First-principles data

hcp Re by DFT-PBEsol => ρ 21.24 g/cc, mean nearest-neighbour distance 2.731 Å, a-axis length 2.751 Å, cell length c 4.443 Å, mean distance d_avg of the 12 nearest atoms from the Re site 2.741 Å [measured: density 21 g/cm³ (hcp, 293 K), a = 2.755, c = 4.449 Å (hcp (A3), 293 K)]